a-SiO2 (4.1 OH/nm²), reaction O-H* + AlMe3 → O-AlMe2* + CH4 (first ligand exchange), cell area 1.45 nm² | HSE06-D3(BJ)//r2SCAN+rVV10 (remark: not checked against measurements; one patch of a glass that a learned potential made) | adsorption energy E_ads of the reactant (negative = exothermic) -1.10 eV | reaction energy from separated reactants to separated products -2.43 eV | E_rxn at the preferred site among those considered (non-interacting reactants to non-interacting products) -2.64 eV | net energy change for adsorption plus surface reaction, starting from separated reactants and excluding product desorption -2.53 eV | desorption energy of the gaseous byproduct 0.10 eV
Ge(111) with every top Ge atom bearing a single Cl, etch step H(g) → H (on its neighbour Ge), with none of the surface's bonds parted (the first reaction of H• near the Ge-Ge back bond of (*Ge)3GeCl), 1.25 nm² supercell | HSE06-D3(BJ)//r2SCAN+rVV10 (remark: not checked against measurements) | E_ads before reaction (negative = bound) -0.02 eV | reaction energy with the separated reactants as the zero of energy -0.23 eV
β-Si3N4(0001) terminated with 6.0 NH2 and 6.0 NH groups per nm², reaction N-H* + SiH3(NMe2) → N-SiH3* + HNMe2 (first ligand exchange), cell area 1.50 nm² | HSE06-D3(BJ)//r2SCAN+rVV10 with a ωB97M-V cluster correction (remark: not checked against measurements) | adsorption energy E_ads of the reactant (negative = exothermic) -0.42 eV | reaction energy from separated reactants to separated products -0.41 eV | net energy change for adsorption plus surface reaction, starting from separated reactants and excluding product desorption -0.69 eV | desorption energy of the gaseous byproduct 0.28 eV
chlorine-terminated Si(001)-2×1 surface, reaction SiH2(g) + Cl* → SiH2Cl* (insertion in a surface bond) at a surface Ge atom next to Ge, 2.36 nm² supercell | RPBE//r2SCAN+rVV10 (remark: not checked against measurements; a structure isn't fully relaxed) | E_ads before reaction (negative = bound) -1.02 eV | reaction energy with the separated reactants as the zero of energy, to the product -2.63 eV
(2×1) Si(100) with H on every dimer atom, one each, etch step (*Si)2(*SiH)SiH + NH3(g) → (*Si)(*SiH)SiH(NH2) + *SiH (NH3 breaking the Si-Si back bond), 1.18 nm² supercell | RPBE//r2SCAN+rVV10 (remark: not checked against measurements) | E_ads before reaction (negative = bound) 0.16 eV | reaction energy with the separated reactants as the zero of energy 0.78 eV
hydroxylated monoclinic-phase HfO2 (-111), OH site density 2.3 per nm² terminal plus 2.3 per nm² bridging, reaction O-H* + Hf(OMe)4 → O-Hf(OMe)3* + MeOH (first ligand exchange), 1.31 nm² supercell | r2SCAN+rVV10 (remark: not checked against measurements) | E_ads before reaction (negative = bound) -4.21 eV | reaction energy from separated reactants to separated products -2.61 eV | energy change from the separated reactants to the separated products, at the energetically preferred site found -3.05 eV | E_rxn with the gaseous product still adsorbed, relative to the separated reactants -3.62 eV | desorption energy E_des (gaseous product) 1.01 eV
H-covered AlN(0001)-2×2 with N adatoms, reaction In(CH3)3(g) + H* → In(CH3)2* + CH4(g) (exchange with a surface group; the molecule's C atom bonds to the surface group's H atom, and the rest of the molecule stays on the surface) at a surface N adatom, 1.00 nm² cell | r2SCAN+rVV10 (remark: not checked against measurements) | E_ads before reaction (negative = bound) -1.07 eV | reaction energy from separated reactants to separated products -0.96 eV | E_rxn with the gaseous product still adsorbed, relative to the separated reactants -1.11 eV | desorption energy E_des (gaseous product) 0.15 eV
otherwise H-passivated 4H-SiC(000-1) surface with bilayer-high steps, reaction NH3(g) → NH2* + H* (dissociative adsorption; NH2 goes to the Si atom and H to the C atom) at an atom of a step's edge and the lower terrace's nearest (bare Si and bare C), 2.62 nm² supercell | rev-vdW-DF2//r2SCAN+rVV10 (remark: not checked against measurements) | E_ads before reaction (negative = bound) -0.20 eV | reaction energy with the separated reactants as the zero of energy, to the product -3.82 eV